First-principles data

According to r2SCAN, SmPt2Ge2 (P4/nmm) has a width of the hyperbolic region of 0.00 eV and an average interband ε₂ between 800 and 2500 nm of 32.

According to r2SCAN shifted to the HSE06 gap, RbCuMnSe2 (I-4m2, no. 119) has a refractive index extrapolated to infinite wavelength of 2.38, a high-frequency dielectric constant of 5.64, an optical constant n at 589 nm of 2.57, a birefringence in the long-wavelength limit of 0.155, a birefringence value (Δn) at λ = 589 nm of 0.220 and a direct absorption onset at α = 1 μm⁻¹ of 2.68 eV.